DFT results

- gas-phase dissociative ionization e⁻ + RuMe(CO)2 → RuMe(CO)⁺ + CO + 2 e⁻: r2SCAN-D4//ωB97X-D3(BJ) (remark: not checked against measurements) minimum energy thermochemically required for the reaction at 0 K 9.50 eV
- L10 VRh, at the r2SCAN equilibrium geometry: DFT-HSE06 (remark: the lattice has imaginary phonons at 295 K in one or more functionals) v_F (Fermi-surface average) 6.52 ×10⁵ m/s
- bare NiSi (010) substrate (Pnma axes, b < a, c), C atom (in C4F5; bonded to F and 2 C, and to Si of the surface) of reacted hexafluorobutadiene (split into C4F5 (on Ni and Si) and F (on Si)), adsorbate coverage of 0.89 per nm²: r2SCAN on r2SCAN+rVV10 geometries (remark: the thin slab distorts; the surface is metastable, as it has a lower form; other products may be lower) ground-state q_Bader(C) 0.01 e, Bader charge of C with the core hole (hole charge included) -0.64 e, Bader electron gain ΔN of the adsorbate in response to core ionization (overestimates the transferred charge) 0.67
- clean Cu(111), RuO4 adsorbed on a full inhibitor layer of benzenethiol (bound by PhSH → C6H5S* + ½ H2; 5.4 per nm²), 1.48 nm² supercell, gas pressure 10 Pa: transition-state theory on r2SCAN+rVV10 (remark: not checked against measurements; the adsorbed precursor is ionized, so this holds only at about one per cell; with estimated vibrations) log10 of the equilibrium fractional coverage of the molecular (non-dissociated) precursor state at 250 °C, ignoring its reactions -3.3
- the reaction Ru(CH2CHCH2)(CH2CHCH)* → Ru(CH2CHCH2)* + CH2CHCH* on Ru(0001): harmonic transition-state theory on optB88-vdW//rev-vdW-DF2 (remark: the same calculation in rev-vdW-DF2 missed its lab check on barriers) log10(k_f/s⁻¹) at 200 °C 8.4, log10(k_f/s⁻¹) at 300 °C 9.4, log10(k_f/s⁻¹) at 400 °C 10.1, log10 of the site-normalized backward rate constant in s⁻¹ at unit coverages, 300 °C 9.9
- CHCCHCHC* → CCHCHC* + CH* on the Si-terminated C49-TiSi2(021) surface (a < c < b): harmonic transition-state theory on r2SCAN+rVV10//rev-vdW-DF2 (remark: the same calculation in rev-vdW-DF2 missed its lab check on barriers; the barrier may be too low, as DFT didn't follow the whole path) log10(k_f/s⁻¹) at 200 °C -3.2, log10(k_f/s⁻¹) at 300 °C -0.3, log10(k_f/s⁻¹) at 400 °C 1.8, log10 of the site-normalized backward rate constant in s⁻¹ at unit coverages, 300 °C -4.2
- MoCl5/MoSi2(112) adsorption system (tetragonal phase, Si-terminated, 16.9 Si/nm² preadsorbed), periodic surface cell of 1.24 square nanometres: r2SCAN+rVV10//rev-vdW-DF2 (remark: the same calculation in rev-vdW-DF2 missed its lab check on clean surfaces; the surface itself rearranges; the layer rearranges into a lower form than its reference; an adsorbed state may be short-lived; the layer has a lower arrangement that the search missed) coverage-induced change in adsorption energy from the clean surface (positive if weaker) -0.08 eV
- Si-I, silver-hydrogen pair (Ag_Si–H_i), total magnetic moment 2 μB for q = 0 and 1 μB for q = -1: HISS (remark: the spin is unsure; such values missed their lab check) emission FWHM at 0 K for electron capture in charge state 0 0.09 eV, emission FWHM at 0 K for hole capture in charge state -1 0.11 eV
- bare monoclinic HfO2(-111), ordered monolayer of the alcohol C18H38O (R-OH → RO* + H*, R = octadecyl, H* on a surface anion), 4.58 molecules per nm², 2 per cell: rev-vdW-DF2 (remark: this kind of calculation missed its lab check; such changes were mostly too negative; protons moved, so the layer isn't quite the equation's product) work function shift ΔΦ on coating (vacuum-level step, excluding band bending) -1.83 eV
- MoS2 nanosheet one layer thick, carrying 2.9 F adatoms per square nanometre, in-plane supercell area: 1.40 nm2: r2SCAN+rVV10 (remark: a rebuilt layer, which a real surface needn't reach; from a provisional projection; its electronic state is in doubt) ⟨ICOHP⟩ of intact Mo–S back bonds before modification (lifted surface Mo bearing 3 added F) -3.46 eV, bond-averaged ICOHP after modification between a lifted surface Mo bound to 3 added F and the S neighbours to which it is still back-bonded -5.88 eV
- substitutional N atom occupying the O site at the (011) wall between head-to-tail 90° domains in polar orthorhombic HfO2 (Pca21), a twin that exchanges b and c, by the operation (a,c,b), charge -1, defect at (0.25, 0.75, 0.75) of the non-polar parent's cell, 3-fold O site, one defect per 74 Å² of wall: LDA on r2SCAN+rVV10 geometries (remark: not checked against measurements; the periodic cell distorts the wall's potential step; uncorrected for its images' field, which can attract the wall) magnitude of the energy change of the defect from one domain to the other 0.001 eV
- one Zn atom on free-standing 1L 1H-MoS2 with a 21.8°-misoriented 5-7 tilt boundary with S-S bonds: r2SCAN+rVV10 (remark: this method missed its lab check; the saddle is unconfirmed) energy at the top of the pass-through barrier, relative to the atom far from the sheet -0.06 eV, energy at the through-sheet saddle point with respect to bulk zinc 1.62 eV, ΔE_TS for passing through the sheet (ref. adatom on pristine sheet) 0.13 eV
- charge-compensated Zn-doped tetragonal Hf0.5Zr0.5O2 (P42/nmc) with Zn on 3.12% of cation sites and vacancies on 1.56% of O sites, fully relaxed Zr16Hf15ZnO63 supercell, one special quasi-random structure: DFT-HSE06 (remark: not checked against measurements; the tetragonal cell is distorted, and is tetragonal only on average) calculated bandgap energy (counting any defect levels) 5.70 eV
- α-cristobalite SiO2(101) with a single-silanol density of 4.9 nm⁻², band of the bend of OH bonded to Si (mixed with the Si-O stretch of OH bonded to Si; the lower in wavenumber of 2 such; 2 modes per cell) at the reacting site before the step O-H* + MoOCl4 → O-MoOCl3* + HCl, slab model with a cell area of 1.6 nm²: r2SCAN+rVV10 proportion of the band due to the named motion 70 %
- the aqueous equilibrium [Ru(H2O)6]³⁺ + C3H10N2 ⇌ [Ru(C3H10N2)(H2O)4]³⁺ + 2 H2O, ligand, in any protonation state: 1,3-diaminopropane: ωB97M-V/SMD//B3LYP-D4 with no outer waters (remark: this method missed its lab check; the method's mean absolute error on like measurements is 8.1 log units) log K for binding at 25 °C 28.7, standard Gibbs free energy of reaction at 25 °C -163.6 kJ mol⁻¹
- o-Hf0.5Zr0.5O2 (Pca2₁, polar) with 1.56% of O sites vacant and uncompensated, (001) film, biaxial strain ε = +2%, one quasi-random cation arrangement in a Hf16Zr16O63 cell: HSE06 on r2SCAN+rVV10 geometries (remark: not checked against measurements) calculated bandgap energy (counting any defect levels) 2.32 eV
- Σ9 (114)[1-10] symmetric tilt grain boundary in rock-salt MgO: DFT-HSE06 (remark: not checked against measurements) work of separation into two free surfaces 2.18 J/m²
- wurtzite AlN [P6_3mc, hexagonal], boron atom occupying a nitrogen lattice site, charge state +4, off-site B (interstitial–vacancy-like), free-carrier scattering neglected, defect concentration 1×10²⁰ cm⁻³: HSE06 (partly with r2SCAN force constants) + T-matrix and Boltzmann transport (remark: the same calculation in r2SCAN missed its lab check on dopants that give free carriers; the defect's scattering is probably a little low) κ_lat perpendicular to c at room temperature 125 W/mK, c-axis lattice thermal conductivity κ_L at room temperature 111 W/mK
- Mo_2 adsorbed on NH-for-N substituted TiN(111) (the next N layer fully replaced by NH), most stable structure located, not reacted with the substrate: DFT-PBEsol (remark: the same calculation in r2SCAN+rVV10 missed its lab check; rests on an intact structure that is metastable against reacting with the surface; an idealized termination) cluster binding energy per atom vs. separated adatoms on the surface (positive = bound) 0.11 eV, detachment energy of one atom to an isolated adatom 0.23 eV, formation energy per atom with respect to bulk metal 2.84 eV, per-atom atomisation energy of the adsorbed cluster into gas-phase atoms, leaving the clean slab 4.28 eV
- aqueous cleavage of the Si-H bond of Si(OH)-H on an edge of a ten-atom cage cut from silicon and capped with H, as on a (100) face (a cluster model of silicon) by water, in neat water with 3 additional explicit waters, associative route: r2SCAN-D4/SMD//B3LYP-D4 (remark: this method missed its lab check) Δ‡G at 25 °C (greatest increase from the reactants or any preceding local minimum) 84.6 kJ mol⁻¹, base-10 logarithm of the per-bond Eyring rate (s⁻¹) in neat water at 25 °C -2.0
- RhH(PF3)4/Rh(111) adsorption system: r2SCAN+rVV10//rev-vdW-DF2 (remark: the same calculation in rev-vdW-DF2 missed its lab check on binding energies; an adsorbed state has a lower form, perhaps behind a barrier; the slab's lower magnetic state isn't used) Gibbs free energy change on adsorption (harmonic) at 200 °C and 10 Pa -0.67 eV, Gibbs free energy change on adsorption (harmonic) at 300 °C and 10 Pa -0.36 eV, Gibbs free energy change on adsorption (harmonic) at 400 °C and 10 Pa -0.04 eV
- Ru/a-Ta2N/Ru junction with an approximately 10 Å film of melt-quenched Ta2N between hcp Ru(0001) slabs, 3 small samples averaged, order bottom to top, close-packed directions aligned: r2SCAN + Landauer transport (remark: this method missed its lab check on sharp joins of pure metals; a learned potential made the glass; the film is partly ordered) RA product 2.98 fΩ m²
- cubic Y2O3 [Ia-3, cubic], vanadium atom occupying an yttrium lattice site, substitutional on Wyckoff site 24d with 6 oxygen atoms around it at a mean 2.28 Å, each species in equilibrium with its pure element: rev-vdW-DF2 with HSE06 band edges (remark: not checked against measurements) E_form (E_F at midgap) 4.07 eV, defect charge state q (E_F at midgap) 1 e
- 2H-WSe2 [P63/mmc], Mn on W's site: DD-RSH-CAM (remark: less sure for a partly filled d or f shell; this method missed its lab check) (0/-1) charge transition level above the VBM 0.61 eV, (0/-1) charge transition level below the CBM 0.90 eV
- chlorinated rutile TiO2(110) surface with 2.6 terminal and 2.6 bridging Cl atoms per nm², etch step *TiCl2 + *O + HF(g) + HF(g) → *TiCl2-F + *O-H + HF(g) (HF splitting its H-F bond over TiCl2 and O, with a second HF as the proton's relay), site containing one Ti center with initial ligands O (1.83, 1.84, 1.96, 2.01 Å) and Cl (2.47, 2.50 Å), 1.15 nm² slab cell: ωB97M-V//r2SCAN+rVV10 (remark: not checked against measurements; a barrierless path may exist; a higher saddle may lie on the way; includes the strain of a crowded layer; other bonds change too; sensitive to the slab's thickness; the barrier may be largely the molecule's release from another site; the product isn't quite the equation's; the saddle covers only a later part of the step; the saddle covers only part of the step) energy barrier of the back reaction from the adsorbed products 1.45 eV
- a bilayer of MoSSe (S-Mo-Se from the bottom) in AbA CaC stacking, sites lettered from the bottom, anions in capitals: HSE06 on r2SCAN+rVV10 geometries (remark: not checked against measurements) calculated bandgap energy 1.20 eV
- tetragonal LuOs2Si2 [I4/mmm, tetragonal], at the r2SCAN equilibrium geometry: r2SCAN + Boltzmann transport with a constant mean free path (remark: this method missed its lab check) Hall carrier concentration n_H at 295 K (from the magnitude of the mean R_H) 3.14 ×10²² cm⁻³, Hall mobility per nanometre of carrier mean free path (T = 295 K) 1.67 cm²/Vs
- charge-compensated Be-doped tetragonal Hf0.5Zr0.5O2 (P42/nmc) with Be on 3.12% of cation sites and vacancies on 1.56% of O sites, epitaxially strained to the (111) plane of the polar phase at -2% biaxial strain, in its own lowest-energy orientation, single Zr16Hf15BeO63 SQS: DFT-PBEsol (remark: the same calculation in r2SCAN+rVV10 missed its lab check; the tetragonal cell is distorted, and is tetragonal only on average) one third of the trace of the static dielectric tensor at fixed strain 33.9, static permittivity normal to the film at fixed strain, with its fourfold axis at about 55° to the film's normal 30.6, smallest principal value of ε_r^S (static) 18.9, middle principal static relative permittivity at fixed strain 34.8, largest eigenvalue of the static dielectric tensor at fixed strain 48.0
- cubic Au [Fm-3m, cubic], As solute atom at an Au lattice site, coherent TB on (111),: r2SCAN (VASP) (remark: this method missed its lab check) change in fault energy per 1% of sites, estimated for a dilute random solid solution -1.6 mJ/m²
- periodic (110) heterostructure of alternating SrTiO3 and CaHfO3 perovskite layers, 1 and 1 cation planes in turn, stress-free, space group Ccc2, pseudocubic axes a ≤ b: PBEsol on r2SCAN+rVV10 geometries (remark: this method missed its lab check) optical dielectric constant along the a axis 5.00, b-axis optical permittivity 5.00, ε_∞ (E ∥ c) 4.74
- MoO(HCl)NCl3* dissociation to MoONCl3* + HCl* on β-Mo2N(001) (Mo/N termination): r2SCAN+rVV10//rev-vdW-DF2 (remark: the same calculation in rev-vdW-DF2 missed its lab check; only an estimate, as no saddle converged) activation energy from the adsorbed reactant 0.30 eV
- tetragonal (P42/nmc) ZrO2 doped with Si on 6.25% of the cation sites, plus uncompensated vacancies on 3.12% of the O sites, fully relaxed Zr30Si2O62 supercell, one special quasi-random structure: r2SCAN+rVV10 mean Bader net atomic charge on silicon 3.30 e, mean Bader net atomic charge on zirconium 2.62 e, mean Bader net atomic charge on oxygen -1.37 e